{"formula": "amorphous HfO2 with 6.7 OH per nm²", "case": "reaction O-H* + HfCl4 → O-HfCl3* + HCl at a full inhibitor layer of butanethiol (bound by BuSH + OH* → C4H9S* + H2O; 3.3 per nm²), 1.19 nm² cell, gas at 10 Pa", "xc": "transition-state theory on r²SCAN+rVV10", "remark": "not checked against measurements; from a constrained structure, not a true saddle; one patch of a glass that a learned potential made; with estimated vibrations", "Arrhenius activation energy of the reaction from the adsorbed state (250 °C) [eV]": 0.73, "log10 of the prefactor of the reaction from the adsorbed state in s⁻¹ (250 °C)": 13.1, "log10 of the rate constant of the reaction from the adsorbed state in s⁻¹ (250 °C)": 6.0, "log10 of the reaction probability per collision (250 °C)": 0.0}
{"formula": "amorphous InGaZnO4 (cooled at 3 K/ps)", "case": "O atom (bonded to 1 In, 1 Ga and 2 Zn at 1.85 to 2.35 Å), defect-free, quenched sample 7", "xc": "HSE06 on r²SCAN geometries", "remark": "such values missed their lab check; a learned potential made the glass", "quadrupole coupling C_Q of ¹⁷O [MHz]": -2.95}
{"formula": "(101) surface of α-cristobalite SiO₂ with 4.9 Q³ silanols/nm²", "case": "band of the bend of OH bonded to Hf (mixed with the torsion of OH bonded to Si; Hf-O stretch of OH bonded to Hf; one mode per cell) at the reacting site after the step Hf-O-H* + ZrCl4 → Hf-O-ZrCl3* + HCl (earlier: HfCl4 binds at O-H and loses Cl as HCl, then H2O replaces the grafted group's Cl with OH, releasing HCl (three times)), cell area 1.6 nm²", "xc": "rev-vdW-DF2", "remark": "not checked against measurements; the product may have lower forms", "infrared intensity (per cell, field normal to the surface) [km/mol]": 6.1}
{"formula": "the reaction Mo(PF2)(PF3)2* → Mo(PF3)2* + PF2* on Mo(110)", "xc": "harmonic transition-state theory on RPBE//rev-vdW-DF2", "log10 of the forward rate constant in s⁻¹ (200 °C)": 8.1, "log10 of the forward rate constant in s⁻¹ (300 °C)": 8.9, "log10 of the forward rate constant in s⁻¹ (400 °C)": 9.5, "log10 of the backward rate constant in s⁻¹ (300 °C, per site at unit coverages)": -0.6}
{"formula": "Ru(0001), with a full layer of H in fcc hollows", "case": "C atom (in C5H9N2, which has no bond to the surface; bonded to H, C and N; one of 2 alike) of reacted 1,3-dimethylimidazol-2-ylidene (turned into C5H9N2 (with H from the slab, with no bond to the surface)), coverage 0.99 per nm²", "xc": "r²SCAN ΔSCF on r²SCAN+rVV10 geometries", "remark": "not checked against measurements; other products may be lower; the hole is probably overscreened in this small cell; a charge-transfer final state, so the main line may lie higher", "core-level C 1s binding-energy shift (relative to C bonded to H, C and N in gaseous IMe, after adding the adsorbate-free surface's work function) [eV]": 0.63, "final-state (screening) part of the C 1s shift (relative to C bonded to H, C and N in gaseous IMe, after adding the adsorbate-free surface's work function) [eV]": -2.55}
{"formula": "Ga₂O₃ (amorphous)", "case": "O atom (bonded to 3 Ga; 3.89 Å from the defect) at an O vacancy (charge 0; the missing O was bonded to 2 Ga; nearest metals Ga at 1.3 Å, Ga at 1.6 Å, Ga at 3.0 Å, Ga at 3.5 Å and Ga at 3.7 Å)", "xc": "LAK on r²SCAN geometries", "remark": "such values missed their lab check; a learned potential made the glass; includes a lasting rearrangement of the glass", "quadrupole coupling C_Q of ¹⁷O [MHz]": 4.77}
{"formula": "elemental silicon (Si)", "sg": "P6₃/mmc, hexagonal", "case": "Sc substituting for Si at the I3-type (T2) stacking fault on the (0001) plane, net charge -1 e", "xc": "PBEsol on rescaled r²SCAN geometries (VASP)", "remark": "not checked against measurements; a lower structure may be missing", "segregation energy (on the site nearest the fault plane, negative if bound) [eV]": 0.120, "segregation energy (on the lowest site near the fault, negative if bound) [eV]": -0.202}
{"formula": "aqueous cleavage of the Si-N bond of Si(NH2)3-N(SiH3)2 (a cluster model of silicon nitride) by water (helped by NH4⁺)", "case": "with 3 extra explicit water molecules and 1 M etchant, via an associative route", "xc": "ωB97M-V/C-PCM//B3LYP-D4", "remark": "this method missed its lab check", "Gibbs energy of the seventh transition state relative to the separated reactants (Si-N breaks, 25 °C) [kJ/mol]": 27.8, "Gibbs energy of the product complex relative to the separated reactants (25 °C) [kJ/mol]": -50.9}
{"formula": "free-standing (100) film of 4 cation layers cut from body-centred tetragonal (P42/mnm) GaN", "case": "pristine surface, indexed using lattice parameters 5.5, 5.5 and 3.2 Å", "xc": "HSE06 on r²SCAN+rVV10 geometries", "remark": "not checked against measurements; the k-mesh can miss a band edge", "electron affinity (from the bulk band edge, mean of both faces) [eV]": 3.14}
{"formula": "Sc substituting for one Si atom at a depth of 4.4 Å in Si-terminated C54 TiSi₂(111)", "case": "indexed with a < b < c", "xc": "rev-vdW-DF2", "remark": "the clean surface is partly reconstructed", "height of Sc above the clean surface's top atoms [Å]": -4.28, "displacement of Sc from the lattice site [Å]": 0.12, "distance from Sc to the nearest Si [Å]": 2.61, "distance from Sc to the nearest Ti [Å]": 2.71, "Bader charge of Sc [e]": 1.17, "largest displacement of a host atom [Å]": 0.23}
{"formula": "NH₂/NH-terminated amorphous Si₃N₄ (4.3 NH₂/nm², 4.3 NH/nm²)", "case": "inhibitor layer of butyltrihydroxysilane (bound by Si(nBu)(OH)3 + NH2* → SiC4H11O3* + NH3), 1.16 nm² slab cell, inhibitor loading 0.9 molecules/nm²", "xc": "r²SCAN+rVV10", "remark": "one patch of a glass that a learned potential made; the slab has a lower form", "fraction of the surface covered by the molecules' van der Waals spheres": 0.34, "diameter of the widest opening [Å]": 6.2, "mean height of the molecules' top atoms above the surface [Å]": 3.9}
{"formula": "slab model of the monoclinic Hf₀.₅Zr₀.₅O₂ (110) surface (P21/c, free-standing, 12 cation layers)", "case": "alternately stacked hafnium and zirconium planes, uncoated", "xc": "r²SCAN+rVV10", "remark": "not checked against measurements", "mean bond length of O bound to 2 cations (at the face with the lower vacuum level) [Å]": 1.99, "mean Bader charge of O bound to 2 cations (at the face with the lower vacuum level) [e]": -1.24, "mean bond length of O bound to 3 cations (at the face with the lower vacuum level) [Å]": 2.11, "mean Bader charge of O bound to 3 cations (at the face with the lower vacuum level) [e]": -1.31}